Simulation summary

Q: What does r2SCAN give for a (11-20)-oriented film of GdPtP (around 10 Å in thickness)?
A: The net magnetization is 2.4 Bohr magnetons per atom.

Q: What does HSE06 give for the (10-10) FrRb₂Br₃ surface in P-3m1 (slab thickness = 17.1 Å)?
A: The surface energy is 0.3 J m-2.

Q: What does optB86b-vdW give for the (11-20) Y₂SiSe surface in R-3m (slab thickness = 12.1 Å)?
A: The vacuum work function is 3.8 eV.

Q: What does r2SCAN give for Cd substituting for Cu (site 1 of 3) in Cu3Ga3Se2Te4 in C2 (1 in 6)?
A: The length of lattice vector a is 36.24 Å, the b-axis length is 5.966 Å, the c is 5.955 Å, the ⟨d⟩ from the doped site to its 4 NNs is 2.740 Å and the per-atom volume change ΔV/V0 is 4.265 %.

Task: estimate the revTPSS result for substitutional In on the Pt site (In_Pt) (next to 6 Se) in PtSeTe in C2/m (8.33% In-doped).
Answer: DOS within ~0.4 eV of EF 0.304 states/eV per atom

Task: estimate the HSE06 result for Ta2Sn in I4/mmm.
Answer: DOS within ~0.4 eV of EF 0.334 states/eV per atom

Task: estimate the r2SCAN+rVV10 result for the (110) CaNiIn₄ surface in Cmcm (slab thickness = 8.5 Å).
Answer: theoretical E_gap 0.0 eV

Q: What does SevenNet-0 (machine-learned potential) give for La₃RhAl₃Sn₂ in P-62m?
A: The GH is 12.64 GPa, the E_VRH is 35.51 GPa, the second-order elastic constant C11 is 64.84 GPa, the second-order elastic constant C12 is 55.92 GPa, the second-order elastic constant C13 is 55.32 GPa and the second-order elastic constant C33 is 115.8 GPa.

Q: What does HSE06 give for the (010) Cs₂BaCd₂Se₄ surface in C2/m (slab thickness = 8.9 Å)?
A: The electron affinity is 2.5 eV.

Q: What does r2SCAN give for a neutral Ga vacancy (V_Ga) in Ru₄Zn₂GaGe in P4/mmm (32-atom simulation cell)?
A: The average outward breathing displacement of the defect's nearest neighbours is -0.065 Å and the largest displacement of a host atom is 0.066 Å.

Q: What does PBEsol+D3 give for a neutral P-on-As antisite defect (P_As) (site 2 of 7) in In₈PAs₇ in Pm (32-atom simulation cell, with respect to the elemental phases) (remark: doubtful: it includes the strain energy of another functional's geometry)?
A: The E_form is 0.1 eV.

Q: What does r2SCAN give for the neutral N interstitial (Nᵢ) in La₂IrRh₃Ga₄ in P-4m2 (30-atom simulation cell)?
A: The DOS within ~0.4 eV of EF is 0.414 states/eV per atom.

Q: What does HSE06 give for a neutral Hg vacancy (V_Hg) in Cd₂HgZnS₄ in P1 (32-atom simulation cell) (remark: doubtful: the moment doesn't fit the electron count, so bands are partly filled on this k-mesh)?
A: The theoretical largest Eg near the Fermi energy is 1.641 eV, the theoretical energy of the lowest unoccupied state relative to the highest occupied state is 0.000 eV, the cell spin magnetic moment is 1.751 μ_B and the highest spin magnetic moment among all atomic sites is 0.340 μ_B.

Q: What does vdW-DF2 give for CaNi2O5 in Pmmn?
A: The DOS within ~0.4 eV of EF is 0.380 states/eV per atom, the electron spin polarization in an energy window around EF is -10.48 % and the highest spin magnetic moment among all atomic sites is 0.719 μ_B.

Task: estimate the PBEsol result for substitutional Te on the Sc site (Te_Sc) in perovskite yttrium scandate (1 out of 8).
Answer: cell spin magnetic moment 1 μ_B

Q: What does r2SCAN+rVV10 give for the (001) InGa₂AlO₆ surface in C2/c (slab thickness = 10.4 Å)?
A: The electron affinity is 4.8 eV.

Q: What does LDA give for substitutional N on the O site (N_O) (site 2 of 2) in Sc₂VAlO₆ in R3 (16.7% N-doped)?
A: The cell spin magnetic moment is 1 μ_B and the highest spin magnetic moment among all atomic sites is 0.897 μ_B.

Task: estimate the HSE06 result for Sr₃EuMg₄Bi₈ in Amm2.
Answer: net magnetization 0.4 Bohr magnetons per atom

Task: estimate the HSE06 result for the (010) Cu₂ZnSiSSe₃ surface in Cm (slab thickness = 11.5 Å).
Answer: average nearest-neighbour interatomic distance 2.261 Å, slab thickness d between the centres of the outermost atoms 11.81 Å and shortest interatomic distance 2.151 Å

Task: estimate the r2SCAN result for the (001) surface of ZrIn2 in I41/amd (20.3 Å film).
Answer: average nearest-neighbour interatomic distance 3.034 Å, slab thickness d between the centres of the outermost atoms 18.73 Å and shortest interatomic distance 2.987 Å

Task: estimate the r2SCAN result for Ta2RuNiSi2 in R3m.
Answer: theoretical E_gap 0.9 eV

Task: estimate the HSE06 result for the (110) Ti₂RuRh surface in Fm-3m (slab thickness = 4.3 Å).
Answer: vacuum work function 4.2 eV

Task: estimate the HISS result for the (010) SrAu₂SiSe₄ surface in I222 (slab thickness = 11.6 Å).
Answer: valence band maximum below the vacuum level 6.1 eV

Q: What does PET-OMat-S (machine-learned potential) give for the (001) Zr₂N surface in I4₁/amd (slab thickness = 9.5 Å)?
A: The surface energy is 1.6 J m-2.